DFT results

- CsPN2 (Cmce): the Bethe-Salpeter equation for an X-ray absorption spectrum (on r2SCAN's bands) (remark: at one of N's 2 sites) BSE absorption cross-section at the first N K-edge peak 2.51 Mb
- orthorhombic Zn3Y2 (Cmcm): r2SCAN density 5.80 g/cm³, decomposition energy ΔEd (compound minus competing phases) 25 meV atom⁻¹, cohesive energy of the solid 2.93 eV atom⁻¹, density of states at the Fermi energy 0.68 per eV per atom
- ZnTeO4 (P2/c): phonons at Γ and the response to a field (r2SCAN) static relative permittivity supplied to AMSET 13.3, ħω_po 55 meV
- orthorhombic CdSc2N (Pmmn): r2SCAN, quasi-harmonic to first order r2SCAN-calculated average linear thermal expansivity at T = 300 K 11.14 ×10⁻⁶ K⁻¹, mean linear CTE (300–1000 K, r2SCAN) 12.3 ×10⁻⁶ K⁻¹, r2SCAN-calculated mean Grüneisen constant at 300 K 1.48, (∂P/∂T)_V at 300 K (r2SCAN) 3.18 MPa/K
- stannite CdCu2SiTe4: HSE06 calculated bandgap energy 1.29 eV
- tetragonal Mn2ThGe2 (I4/mmm): r2SCAN density 8.57 g/cm³, decomposition energy ΔEd (compound minus competing phases) -125 meV atom⁻¹, cohesive energy of the solid 4.63 eV atom⁻¹, density of states at the Fermi energy 0.26 per eV per atom
- SrMg2As2 (P-3m1): r2SCAN+rVV10 calculated Eg^dir 2.24 eV
- Zn2BeO3 (Cmc21), temperature: 600, bands: hse06, carriers: electrons, doping: 19: r2SCAN's bands fitted to HSE06's (with spin-orbit coupling) Eg of the adopted band structure in HSE06 with spin-orbit interaction 3.98 eV
- orthorhombic Zn2BaO3 (Immm): r2SCANh calculated Eg^dir 3.53 eV, density 6.63 g/cm³, decomposition energy ΔEd (compound minus competing phases) 23 meV atom⁻¹
- MnCoB3 (Cmcm): r2SCAN density 6.31 g/cm³, decomposition energy ΔEd (compound minus competing phases) 28 meV atom⁻¹, cohesive energy of the solid 5.60 eV atom⁻¹, density of states at the Fermi energy 0.30 per eV per atom
- monoclinic Hf3MgN4 (C2/m), (201) face: r2SCAN workfunction 3.03 eV
- Cs4FeMo3O12 (Cc): r2SCAN+U cell volume per atom 20.9 Å^3/atom
- trigonal Ti3CN2 (P-3m1): r2SCAN formation energy per atom -1.65 eV atom⁻¹
- hexagonal Sc2SbTe (P63/mmc): r2SCAN+rVV10 formation energy per atom -1.28 eV atom⁻¹
- monoclinic Al2Ca3As4 (C2/c): HSE06 magnetization M 0.00 μB/atom
- trigonal HfScN (P3m1): PBEsol density 8.54 g/cm³, decomposition energy ΔEd (compound minus competing phases) 82 meV atom⁻¹, density of states at the Fermi energy 0.67 per eV per atom
- tetragonal ordered MgTe0.25Se0.5S0.25 (P-4m2): HSE06 calculated bandgap energy 2.82 eV
- Al2Ge2O7 (C2/c): r2SCAN0 calculated bandgap energy 7.04 eV
- monoclinic Nb2CuSr3O9 (C2/m): r2SCAN G 68 GPa, Young's modulus (Y) 177 GPa
- rhombohedral Al2Mg3Se6 (R3): r2SCAN+rVV10 G 17 GPa, Young's modulus (Y) 45 GPa
- orthorhombic IrTi3O (Cmcm): r2SCAN, from the optical spectrum intraband plasma frequency 3.27 eV
- trigonal Ca4Sb2O9 (P-3c1): HSE06 formation energy per atom -2.39 eV atom⁻¹
- rhombohedral InScTe2 (R-3m): Boltzmann equation in r2SCAN off-diagonal fraction κOD/κL at 300 K (BTE, r2SCAN) 10.20 %, r2SCAN BTE mode-averaged phonon linewidth normalized by frequency at 300 K 5.43 %
- cubic cesium silver bismuth bromide (Fm-3m), (331) face: r2SCAN+rVV10 surface formation energy 0.28 J/m²